First-principles data

[PBE0-D3(BJ)//ωB97X-D3(BJ)] intermediate in the addition reaction MoO2F2 + HCHO → Mo(HCOO)(OH)F2 in the gas phase, singlet, whose only reacting bonds are the old H-C and the new C-O (remark: not checked against measurements): enthalpy at 298 K relative to the separated reactants = -27.0 kJ/mol
[PBEsol on rescaled r²SCAN geometries] ZrN in Fm-3m, suspended 0.78 nm diameter [100]-oriented nanowire, wire stoichiometry Zr9N9, 18 atoms in the 1D unit cell, temperature 300 K, axial current flow (remark: not checked against measurements): ballistic conductance = 6.35 G₀, ballistic conductance per cross-sectional area = 1.06 ×10¹⁵ S/m², ratio to the bulk's ballistic conductance per area = 0.998, ratio to the bulk's conductivity (at the same constant relaxation time) = 0.808